Cu2 Sc3 Si4 (C2/m) / r2SCAN meta-GGA / C46 -7.0 GPa
Ge1 S1 Se1 (Pmm2) / r²SCAN+rVV10 / C11 154 GPa / C12 -3.9 GPa / C13 8.8 GPa / C22 129 GPa / C23 10.4 GPa / C33 27.1 GPa
I7 Ta3 Te1 (P63mc) / r²SCAN+rVV10 / C11 96.9 GPa / C12 24.6 GPa / C13 6.6 GPa / C33 33.5 GPa / C44 7.7 GPa
O8 Ru3 Sr2 (C2/m) / r2SCAN meta-GGA / C11 161 GPa / C12 75.5 GPa / C13 91.4 GPa / C22 227 GPa / C23 127 GPa / C33 200 GPa